compound  symmetry  system  functional  result  expt.
Ce2Ni3Ru3B4  P6/mmm, no. 191  -  r²SCAN  theoretical density 9.01 g/cc; energy relative to competing phases 98 meV per atom; cohesive energy 5.92 eV atom⁻¹; total density of states (TDOS) at E_F 0.65 per eV per atom  -
Ga7Re(BF4)8  P1, no. 1  -  r²SCAN  theoretical density 3.30 g/cc; energy relative to competing phases 158 meV per atom; cohesive energy 4.69 eV atom⁻¹  -
Cu23SnO24  P-1, no. 2  -  r²SCAN+U  theoretical density 6.48 g/cc; energy relative to competing phases 53 meV per atom  -
CuIn3P2Te2  P-4m2, no. 115  -  r²SCAN+rVV10  theoretical density 5.46 g/cc; energy relative to competing phases 12 meV per atom; cohesive energy 3.35 eV atom⁻¹  -
Hf3BN2  Immm, no. 71  -  r²SCAN  theoretical density 12.88 g/cc; energy relative to competing phases 10 meV per atom; cohesive energy 7.38 eV atom⁻¹; total density of states (TDOS) at E_F 0.21 per eV per atom  -
HfZr2C2  Fddd, no. 70  -  r²SCAN  theoretical density 8.27 g/cc; energy relative to competing phases 3 meV per atom; cohesive energy 7.50 eV atom⁻¹; total density of states (TDOS) at E_F 0.30 per eV per atom  -
Sr4Nb5O15  C2/m, no. 12  -  r²SCAN  theoretical density 5.45 g/cc; energy relative to competing phases 1 meV per atom; cohesive energy 6.54 eV atom⁻¹; total density of states (TDOS) at E_F 0.21 per eV per atom  -
NiSiO3  R-3, no. 148  -  r²SCAN+U+rVV10  theoretical density 5.15 g/cc; energy relative to competing phases 74 meV per atom  -
RhAl31Sb8As24  R3m, no. 160  -  r²SCAN+rVV10  theoretical density 3.98 g/cc; energy relative to competing phases 85 meV per atom; cohesive energy 3.85 eV atom⁻¹  -
CaMg4Zn  P63/mmc, no. 194  -  r²SCAN  theoretical density 2.39 g/cc; energy relative to competing phases 15 meV per atom; cohesive energy 1.83 eV atom⁻¹; total density of states (TDOS) at E_F 0.42 per eV per atom  -
Au5Al  C2/m  -  r²SCAN  theoretical density 16.37 g/cc; energy relative to competing phases 35 meV per atom; cohesive energy 3.59 eV atom⁻¹; total density of states (TDOS) at E_F 0.27 per eV per atom  -
CaLa2CoO6  P21/c, no. 14  -  r²SCAN  theoretical density 6.14 g/cc; cohesive energy 5.99 eV atom⁻¹  -
Zr3NbO  Pm-3m, no. 221  -  r²SCAN+rVV10  theoretical density 7.09 g/cc; energy relative to competing phases 96 meV per atom; cohesive energy 6.66 eV atom⁻¹; total density of states (TDOS) at E_F 0.54 per eV per atom  -
ScHfSi2  Amm2, no. 38  -  r²SCAN  theoretical density 6.68 g/cc; energy relative to competing phases 17 meV per atom; cohesive energy 5.80 eV atom⁻¹; total density of states (TDOS) at E_F 0.37 per eV per atom  -
CoAs2O6  P-31m, no. 162  -  r²SCAN+U  theoretical density 5.66 g/cc; energy relative to competing phases -59 meV per atom  -
Ga2AlAsTe3  Pc, no. 7  -  r²SCAN+rVV10  theoretical density 5.23 g/cc; energy relative to competing phases 19 meV per atom; cohesive energy 3.34 eV atom⁻¹  -
Ba4O3(OH)2  P-3m1, no. 164  -  r²SCAN  theoretical density 5.17 g/cc; energy relative to competing phases 34 meV per atom; cohesive energy 4.81 eV atom⁻¹  -
HfGeAs  P4/nmm, no. 129  -  r²SCAN  theoretical density 9.78 g/cc; energy relative to competing phases 54 meV per atom; cohesive energy 5.08 eV atom⁻¹; total density of states (TDOS) at E_F 0.31 per eV per atom  -
MoIn31P32  Cmm2, no. 35  -  r²SCAN+rVV10  theoretical density 4.75 g/cc; cohesive energy 3.47 eV atom⁻¹  -
albite (NaAlSi3O8)  -  -  r²SCAN  theoretical density 2.63 g/cc; energy relative to competing phases -4 meV per atom; cohesive energy 6.20 eV atom⁻¹  density = 2.62 g/cm³ (albite, 298 K)
Si3As4  P-43m, no. 215  -  r²SCAN  theoretical density 4.22 g/cc; energy relative to competing phases 68 meV per atom; cohesive energy 3.69 eV atom⁻¹  -
YZnPO  R-3m, no. 166  -  r²SCAN  theoretical density 5.09 g/cc; energy relative to competing phases -39 meV per atom; cohesive energy 5.04 eV atom⁻¹  -
Cu2GeSeS2  Cc, no. 9  -  r²SCAN+rVV10  theoretical density 4.97 g/cc; energy relative to competing phases 2 meV per atom; cohesive energy 3.91 eV atom⁻¹  -
ZrAs  I41md, no. 109  -  r²SCAN  theoretical density 6.70 g/cc; cohesive energy 5.48 eV atom⁻¹; total density of states (TDOS) at E_F 0.346 per eV per atom  -
zinc-blende InP  -  -  r²SCAN  theoretical density 4.70 g/cc; cohesive energy 3.27 eV atom⁻¹  density = 4.78 g/cm³ (single crystal, 298 K), cohesive energy = 159 kcal/mol (zincblende)
RbCu3S2  C2/m, no. 12  -  r²SCAN+rVV10  theoretical density 5.18 g/cc; energy relative to competing phases 18 meV per atom; cohesive energy 3.80 eV atom⁻¹  -
CaSi2O5  P-1  -  r²SCAN+rVV10  theoretical density 3.59 g/cc; energy relative to competing phases 37 meV per atom; cohesive energy 6.44 eV atom⁻¹  -
cubic Laves phase HfCr2  -  spin-restricted  r²SCAN  theoretical density 10.69 g/cc; cohesive energy 4.35 eV atom⁻¹; total density of states (TDOS) at E_F 0.498 per eV per atom  HfCr2 (C14, P63/mmc): density = 10.2 g/cm³
L12 Pt3Ge  Pm-3m, no. 221  -  r²SCAN  theoretical density 17.95 g/cc; energy relative to competing phases 110 meV per atom; cohesive energy 5.44 eV atom⁻¹; total density of states (TDOS) at E_F 0.35 per eV per atom  -
YAgBi2  P4/nmm, no. 129  -  vdW-DF-cx  theoretical density 10.04 g/cc; energy relative to competing phases -22 meV per atom; total density of states (TDOS) at E_F 0.28 per eV per atom  -
LaCu6Si2  P4/mmm, no. 123  -  r²SCAN  theoretical density 7.28 g/cc; energy relative to competing phases 47 meV per atom; cohesive energy 4.37 eV atom⁻¹; total density of states (TDOS) at E_F 0.37 per eV per atom  -
Ca2NiOsO6  P21/c  -  r²SCAN  theoretical density 6.27 g/cc; energy relative to competing phases -30 meV per atom; cohesive energy 5.49 eV atom⁻¹; total density of states (TDOS) at E_F 0.20 per eV per atom  -